Within DFT (r2SCAN), M-Nb2O5 (I4/mmm) is found to have a density of 4.44 g/cm³, a signed distance to the hull of all other phases (positive above) of 16 meV/atom and an atomisation energy per atom of 6.74 eV/atom. When Nb2O5 (I4/mmm) is measured, the density is 4.4 g/cm³ (M, X-ray density). When Nb2O5 (phase not stated) is measured, the cohesive energy is 6.85 eV per atom (atomization enthalpy at 298 K, from measured heats, thermochemical cycle).
Within r²SCAN+D4, HfAsNBr2 (P21/m, no. 11) is found to have a density of 5.75 g/cm³ and a signed distance to the hull of all other phases (positive above) of 57 meV/atom.
Within DFT (r2SCAN), BaPd8P (Fm-3m, no. 225) is found to have a density of 8.71 g/cm³, a signed distance to the hull of all other phases (positive above) of 159 meV/atom, an atomisation energy per atom of 4.11 eV/atom and a density of states at the Fermi energy of 0.94 per eV per atom.
Th(CN2)2 (I4/mmm, no. 139) was studied in r²SCAN+D4, where its density equals 5.55 g/cm³ and its signed distance to the hull of all other phases (positive above) equals -120 meV/atom.
HfRh2Zn (Fm-3m, no. 225) was studied in DFT (r2SCAN), where its density equals 12.37 g/cm³, its signed distance to the hull of all other phases (positive above) equals -88 meV/atom, its atomisation energy per atom equals 5.58 eV/atom and its density of states at the Fermi energy equals 0.15 per eV per atom.
Pb2TeO5 (C2/c, no. 15) was studied in r²SCAN+rVV10, where its density equals 8.87 g/cm³, its signed distance to the hull of all other phases (positive above) equals -31 meV/atom and its atomisation energy per atom equals 4.19 eV/atom. Experimentally, it has a density of 8.806 g/cm³ (ottoite, calculated from X-ray cell).
Within DFT (r2SCAN), AuCu3-type TmTl3 is found to have a density of 12.52 g/cm³, a signed distance to the hull of all other phases (positive above) of -1 meV/atom and a density of states at the Fermi energy of 0.49 per eV per atom.
Within DFT (r2SCAN), NaBaCoH6 (P63mc, no. 186) is found to have a density of 3.66 g/cm³, a signed distance to the hull of all other phases (positive above) of 20 meV/atom and an atomisation energy per atom of 2.86 eV/atom.